amorphous AlOF, reaction Al* + 3 F* + 2 PMe3(g) → Al vacancy + AlF3(PMe3)2(g) at a top Al atom (originally bonded to 4 F and 2 O), in a rebuilt form of the surface, 1.39 nm² cell by rev-vdW-DF2//r2SCAN+rVV10 (remark: not checked against measurements; one site of one small amorphous model) => overall reaction energy per atom removed 2.60 eV
ZrO2(-111) (monoclinic, fluorinated surface, 18.0 F/nm²), reaction Zr* + 4 F* + 3 HCOOH(g) → Zr vacancy + ZrF(HCOO)3(g) + 3 HF(g) at a top Zr atom (originally bonded to already come out onto the surface, 6.4 Å from its site, and has 6 F), rebuilt surface structure, A_cell = 1.33 nm² by ωB97M-V//r2SCAN+rVV10 (remark: r2SCAN+rVV10 missed its lab check on which materials etch; the surface has many rebuilt forms, and lower ones may exist; the surface is metastable, as it has a lower form) => overall reaction energy per atom removed 2.99 eV
In2O3 bulk phase [Ia-3], etch reaction 1/2 In2O3(s) + 3 HCl(g) + PMe3(g) → InCl3(PMe3)(g) + 1.5 H2O(g) by rev-vdW-DF2//r2SCAN+rVV10 (remark: only r2SCAN+rVV10 has a lab check's verdict; the last uptake includes an O atom's return to its site) => overall reaction energy per atom removed -1.76 eV
(0001) facet of LaF3, reaction La* + 3 F* + PMe3(g) → La vacancy + LaF3(PMe3)(g) at a top La atom (originally bonded to 9 F), 1.33 nm^2 surface supercell by rev-vdW-DF2//r2SCAN+rVV10 (remark: not checked against measurements) => overall reaction energy per atom removed 4.50 eV
bulk CuCl [F-43m], etch reaction CuCl(s) + 2 CNCH3(g) → CuCl(CNCH3)2(g) by ωB97M-V//r2SCAN+rVV10 (remark: only r2SCAN+rVV10 has a lab check's verdict) => overall reaction energy per atom removed -0.20 eV
(001) facet of CuCl2, reaction Cu* + 2 Cl* + H2(g) → Cu vacancy + CuHCl(g) + HCl(g) at a top Cu atom (originally bonded to 4 Cl), 1.67 nm^2 surface supercell by r2SCAN+rVV10 (remark: this method missed its lab check on which materials etch; a lower magnetic state may exist) => overall reaction energy per atom removed 4.83 eV
(110) facet of ZnF2, reaction Zn* + 2 F* + 2 SiH4(g) → Zn vacancy + ZnH2(g) + 2 SiH3F(g) at a top Zn atom (originally bonded to 5 F), 1.65 nm^2 surface supercell by r2SCAN+rVV10 (remark: this method missed its lab check on which materials etch) => overall reaction energy per atom removed 2.76 eV
fluorinated alpha-Al2O3(0001), 10.2 F/nm², reaction Al* + 3 F* + Hacac(g) → Al vacancy + AlF2(acac)(g) + HF(g) at a top Al atom (originally bonded to 3 F and 3 O), rebuilt surface structure, A_cell = 1.37 nm² by ωB97M-V//r2SCAN+rVV10 (remark: r2SCAN+rVV10 missed its lab check on which materials etch; the starting site has a lower form; the surface has many rebuilt forms, and lower ones may exist) => overall reaction energy per atom removed 3.37 eV
SrF2(111), reaction Sr* + 2 F* + 2 H2(g) → Sr vacancy + SrH2(g) + 2 HF(g) at a top Sr atom (originally bonded to 7 F), 1.29 nm² cell by r2SCAN+rVV10 (remark: this method missed its lab check on which materials etch) => overall reaction energy per atom removed 11.46 eV
CoCl2 bulk phase [R-3m], etch reaction CoCl2(s) + en(g) → CoCl2(en)(g) (en = ethylenediamine) by RPBE//r2SCAN+rVV10 (remark: only r2SCAN+rVV10 has a lab check's verdict) => overall reaction energy per atom removed -0.71 eV
HfF4(100) with a single HfF4 unit added, reaction Hf* + 4 F* + 2 Al(CH3)3(g) → HfF2(CH3)2(g) + 2 AlF(CH3)2(g) at the added Hf atom (originally bonded to 6 F), 1.52 nm^2 surface supercell by HSE06-D3(BJ)//r2SCAN+rVV10 (remark: r2SCAN+rVV10 missed its lab check on which materials etch) => overall reaction energy per atom removed 2.06 eV
HfF4(100) with a single HfF4 unit added, reaction Hf* + 4 F* + HCl(g) → HfF3Cl(g) + HF(g) at the added Hf atom (originally bonded to 6 F), 1.52 nm^2 surface supercell by ωB97M-V//r2SCAN+rVV10 (remark: r2SCAN+rVV10 missed its lab check on which materials etch) => overall reaction energy per atom removed 2.34 eV